Computed values

r2SCAN+U run on Ba8Mn8O23 (Amm2) finished: D_calc = 5.91 g/cm3, energy above the lowest-energy combination of other phases = -4 meV/atom
r2SCANh run on Ti3GeO8 (C222) finished: computed minimum vertical gap between the valence and conduction bands = 3.70 eV, D_calc = 4.30 g/cm3, energy above the lowest-energy combination of other phases = 32 meV/atom
r2SCAN run on ZrNiSi2 (Cmcm), (111) surface, no spin finished: surface energy σ = 1.62 J m⁻²
a learned potential, at 300 K with vibrations, on a structure that the potential relaxed and DFT didn't run on CuAlSnS4 (Imma) finished: volume at 300 K from a machine-learned potential including vibrational effects = 18.85 A^3/atom
r2SCAN run on BaO3 (Aea2) finished: D_calc = 4.59 g/cm3, energy above the lowest-energy combination of other phases = 103 meV/atom, cohesive energy of the solid = 4.11 eV/atom
r2SCAN+rVV10 run on WC-type ZrSe (P-6m2) finished: volume per atom = 19.9 A^3/atom
r2SCAN run on chalcopyrite CuAlSe2(211) surface (I-42d) finished: surface energy σ = 0.57 J m⁻²
PBEsol+DMFT at 600 K with a fixed double counting, paramagnetic run on Sr2NiCu (P63/mmc) finished: energy gap from paramagnetic DMFT = 0.0 eV, correlation-induced mass enhancement calculated with DMFT = 1.11, electronic specific heat coefficient γ per formula unit from dynamical mean-field theory = 8.8 mJ/(mol K²), largest instantaneous local magnetic moment along one axis from DMFT = 0.86 μ_B, maximum persistent local moment μ_loc (one Cartesian component, paramagnetic DMFT) = 0.06 μ_B